Simulation summary

amorphous InGaZnO4, O atom (bonded to 1 In and 2 Ga at 1.86 to 2.21 Å), defect-free, quenched sample 8 | r²SCAN with semicore states (remark: such values missed their lab check; a learned potential made the glass) | quadrupole coupling C_Q of ¹⁷O -3.55 MHz
amorphous phase of In-Ga-Zn-O with 2:2:1 cation stoichiometry, O atom (bonded to 2 In and 2 Zn at 1.98 to 2.27 Å), defect-free, quenched sample 4 | LAK on r²SCAN geometries (remark: such values missed their lab check; a learned potential made the glass) | quadrupole coupling C_Q of ¹⁷O 3.18 MHz